cubic Y2O3, complex formed by Y-site Al and Y-site Al, charge -1, spin 1/2, on the Y site with 6 O at a mean 2.28 Å and the Y site with 6 O at a mean 2.28 Å, about C1 symmetry, nucleus: Y with 6 O at 2.23 to 2.39 Å, 3.76 Å from the atom with the most spin / r2SCAN on HSE06 geometries (remark: hardly checked against measurements for such a metal; the orbital term is left out, and may be large; the isotropic part lacks core polarization) / ⁸⁹Y isotropic hyperfine coupling constant: -39.9 MHz / anisotropic ⁸⁹Y hyperfine parameter b (A∥ = a + 2b): -4.44 MHz